Simulation summary

1. CsMnBiCl<sub>6</sub> [P312], neutral Cs<sub>i</sub> defect, 27-atom cell, from the pure elements: SevenNet-l3i5 (machine-learned potential) defect formation energy -2.0 eV